First-principles data

Crystal; Space group; Case; Method; Remark; Result
La2PdCu3Zn4; P-4m2; Co-on-Cu substitution (Co_Cu) (5-fold site), 1 in 12; r2SCAN; -; "a-axis lattice constant 4.281 Å; length of lattice vector c 9.996 Å; average distance from the dopant site to its 5 nearest neighbors 2.463 Å; volume change per atom -0.629 %"
SrCu2Al3; Cmcm; neutral B interstitial defect (B_i), 24-atom cell, from the pure elements; HSE06; doubtful: it includes the strain energy of another functional's geometry; E_f 1.75 eV
Y6RuGa2(10-10) slab; P-62m; 6.7 Å film; r2SCAN; -; "average nearest-neighbor distance 2.941 Å; film thickness (nucleus to nucleus) 5.341 Å; smallest interatomic separation 2.897 Å"
Mn2CoIn; F-43m; Cd-on-In substitution (Cd_In), 1 in 8; PBEsol; doubtful; "a-axis lattice constant 5.963 Å; average distance from the dopant site to its 8 nearest neighbors 2.581 Å; volume change per atom 0.165 %"
MgAg4Al2(0001) slab; R-3m; 6.9 Å film; HSE06; doubtful: it includes the strain energy of another functional's geometry; surface formation energy 0.68 J m-2
Cu3AsS4; I-42m; Mo-on-As substitution (Mo_As), 1 in 4; LDA; -; mean density of states in a window of roughly ±0.4 eV centred on EF 0.254 states/eV per atom
Nb3Ir; Pm-3n; Cd substituting for Nb, 1 in 24; v2-sregTM; -; mean density of states in a window of roughly ±0.4 eV centred on EF 0.720 states/eV per atom
MgAu8Al2; P-1; Hg substituting for Al, 1 in 6; r2SCAN; -; substitutional energy 1.33 eV
Rb4Hg2O(010) slab; C2/m; 6.3 Å film; r2SCAN+D3(BJ)-ATM; -; mean density of states in a window of roughly ±0.2 eV centred on EF 0.638 states/eV per atom
InAl4As3Sb2; C2; (100) surface, 14.1 Å film; HSE06; -; "average nearest-neighbor distance 2.536 Å; film thickness (nucleus to nucleus) 13.17 Å; smallest interatomic separation 2.456 Å"
MgAuIn; F-43m; (110) surface, 6.8 Å film; PBEsol; -; electron work function 4.13 eV
TaAlSi; P3212; (0001) surface, 6.7 Å film; HSE06; -; electron work function 3.92 eV
W2V2S5Te3; P3m1; Nb-on-W substitution (Nb_W) (next to 6 Te), 1 in 6; r2SCAN+rVV10; -; "mean density of states in a window of roughly ±0.4 eV centred on EF 0.360 states/eV per atom; spin polarization around the Fermi energy -4.76 %; total spin moment ms of the cell 5.864 Bohr magnetons; largest single-site spin moment (m_max) 1.105 Bohr magnetons"
LaAg6Al6; C2/m; neutral Al-site vacancy (V_Al) (site 2 of 2), 26-atom cell; PBEsol; -; mean density of states in a window of roughly ±0.4 eV centred on EF 0.336 states/eV per atom
MgHg2S3; Cmc21; (100) surface, 18.4 Å film; r2SCAN; -; E_vac − E_VBM 6.15 eV
D022 NbPd3; I4/mmm; Si-on-Pd substitution (Si_Pd) (site 1 of 2), 3.7% Si; r2SCAN; -; "a-axis lattice constant 3.897 Å; length of lattice vector c 8.025 Å; average distance from the dopant site to its 12 nearest neighbors 2.783 Å; volume change per atom -0.218 %"
SrPdCuGe2(100) slab; I-4m2; 4.3 Å film; r2SCAN+SOC; doubtful: it includes the strain energy of another functional's geometry; surface formation energy 0.95 J m-2
SnGe2Si2; Imm2; neutral Sn-site vacancy (V_Sn) (site 2 of 2), 30-atom cell, from the pure elements; PET-OMAD-S (machine-learned potential); -; E_f 2.22 eV
α-polonium(311) slab; -; 5.0 Å film; r2SCAN+D3(BJ); doubtful: it includes the strain energy of another functional's geometry; surface formation energy 0.43 J m-2
TaNbMo2(110) slab; P4/mmm; 6.8 Å film; r2SCAN+SOC; -; surface formation energy 2.93 J m-2
SrCaW2O8; P2; -; HSE06; doubtful: it includes the strain energy of another functional's geometry; mixing energy relative to SrWO4 and CaWO4 in the P2/c structure 8.833 meV per atom
MgCdZnSe3; P63mc; (10-10) surface, 10.8 Å film; HSE06; -; E_vac − E_CBM 3.78 eV
Ba3CaGa3; P63/mmc; neutral Ca-site vacancy (V_Ca), 42-atom cell; mBEEF; -; mean density of states in a window of roughly ±0.4 eV centred on EF 0.611 states/eV per atom
ZrPdIn2; P4/mmm; -; GAM; -; mean density of states in a window of roughly ±0.4 eV centred on EF 0.469 states/eV per atom
NbMo2Pt(110) slab; Ama2; 4.1 Å film; r2SCAN; -; "average nearest-neighbor distance 2.509 Å; film thickness (nucleus to nucleus) 2.585 Å; smallest interatomic separation 2.425 Å"
cubic double perovskite strontium aluminum tantalate; -; Sn-on-Ta substitution (Sn_Ta), 1 in 4; vdW-DF-cx; doubtful; "total spin moment ms of the cell 0.001 Bohr magnetons; largest single-site spin moment (m_max) 0.000 Bohr magnetons"
Co3Al3Si4; Im-3m; Sn-on-Al substitution (Sn_Al), 1 in 12; LDA; -; mean density of states in a window of roughly ±0.4 eV centred on EF 0.293 states/eV per atom
InSbS; C2/m; 2D sheet, 4 layers; r2SCAN+D3(BJ); -; E_vac − E_CBM 3.85 eV
MgHg6Te7; Cm; neutral interstitial Hg (Hg_i), 42-atom cell, from the pure elements; PBEsol+D3(BJ); doubtful: it includes the strain energy of another functional's geometry; E_f 1.26 eV
Mg3Cd4S6Se; Cm; Cl-on-S substitution (Cl_S) (site 2 of 6), 1 in 12; r2SCAN+D3(BJ); -; "calculated maximum gap around the Fermi energy 1.829 eV; calculated E_LUMO − E_HOMO 0.000 eV"
Ga3AlNAs3; Pm; neutral Ga-site vacancy (V_Ga) (site 2 of 3), 32-atom cell, from the pure elements; LDA; doubtful: it includes the strain energy of another functional's geometry; E_f 2.35 eV
Sc5IrNi4; P4/mmm; -; r2SCAN; -; cell volume per atom 15.8 Å³/atom